Simulation summary

Ca2Al3As3S2 (Pmn21) was studied in r²SCAN, where its density equals 3.20 g/cm³, its energy above competing phases equals 61 meV/atom and its cohesive energy equals 4.25 eV/atom. Ba2TaMoO6 (P4/mmm) was studied in r²SCAN, where its density equals 7.87 g/cm³, its energy above competing phases equals 54 meV/atom, its cohesive energy equals 6.40 eV/atom and its states at Fermi level equals 0.14 per eV per atom.